First-principles data

| Crystal | Symmetry | System | Theory | Remark | Result |
|---|---|---|---|---|---|
| ordered Cd0.25Hg0.75Te | R3m, #160 | at 1.5 GPa | DFT (PBEsol) | without LO-TO splitting | highest-frequency Γ mode without LO–TO splitting 156 cm-1 |
| C5N4 | R3c, #161 | at 2 GPa | PBEsol+D3(BJ) | - | atomic volume 11.8 Å³/atom |
| YVS4 | P-1 | at 1 GPa | PET-OMat-S+D3(BJ) (machine-learned potential) | - | frequency of the lowest Γ-point optical mode (negative values denote imaginary frequencies) 79.92 cm-1 |
| V2MoSi2 | P4/mbm, #127 | - | r2SCAN meta-GGA | - | calculated VBM–CBM gap 0.00 eV |
| PdAuAgCu | P4mm | - | optB88-vdW | - | atomic volume 15.7 Å³/atom |
| CaSc2Pt3 | P4/mmm, #123 | - | r2SCAN meta-GGA | doubtful | room-temperature resistivity 9.2 μΩ-cm |
| Mg2Cu3S4Te | R3m, #160 | uniaxial ε_[0001] = +3%, ε_⊥ = 0 | rVV10 | - | calculated VBM–CBM gap 0.00 eV |
| CaBePH | P3m1, #156 | - | DFT (PBEsol) | - | E_form -0.82 eV/atom |
| Cd6Te3S2Se | Cm | - | MS2 | - | calculated VBM–CBM gap 0.89 eV |
| Cs2MgI2Cl2 | I4/mmm, #139 | - | r2SCAN+D3(BJ) | - | formation energy referenced to the I4/mmm phases of Cs2MgCl4 and Cs2MgI4 -18.43 meV/atom |
| ordered Ga0.75Al0.25N | P-43m, #215 | - | r2SCAN meta-GGA | without LO-TO splitting | highest-frequency Γ mode without LO–TO splitting 712 cm-1 |
| MgBe2F6 | P-31m, #162 | - | PET-MAD-S 1.6+D3(BJ) (machine-learned potential) | without LO-TO splitting | highest-frequency Γ mode without LO–TO splitting 633 cm-1 |